Computed values

Q: What does r2SCAN give for Al$_3$Ta$_3$C [No. 227]?
A: The share of the positive part of the expansion at 300 K that modes with a negative Grüneisen parameter cancel, by r2SCAN is 0.00 %, the mean linear thermal expansion at 300 K in the full quasi-harmonic approximation by r2SCAN is 7.4 10⁻⁶/K and the thermal stress on silicon for each kelvin (from the expansion by r2SCAN) is 1.85 MPa/K.

Q: What does r2SCAN give for a (10-13)-oriented W$_2$ScC$_3$ surface [No. 194]?
A: The surface energy is 2.91 J/m².

Q: What does r2SCAN give for a (213)-oriented Al$_2$CO surface [No. 122] (remark: may be polar)?
A: The surface energy is 2.36 J/m².

Q: What does AMSET without the carriers' screening of phonons (r2SCAN's bands fitted to HSE06's, with spin-orbit coupling) give for ordered Cd$_{0.5}$Zn$_{0.5}$Sb [No. 14] (temperature: 600, bands: hse06, carriers: electrons, doping: 19)?
A: The mobility of electrons at 600 K by AMSET is 304 cm²/(V s), the mobility of electrons at 600 K by AMSET along the second-best axis is 309 cm²/(V s), the share of polar phonons in the pure crystal's scattering of electrons at 600 K is 92 %, the rate at which polar phonons scatter electrons in the pure crystal at 600 K is 27.0 per ps, the mobility with 10¹⁹ electrons per cm³ at 600 K by AMSET is 259 cm²/(V s) and the conductivity with 10¹⁹ electrons per cm³ at 600 K by AMSET is 415 S/cm.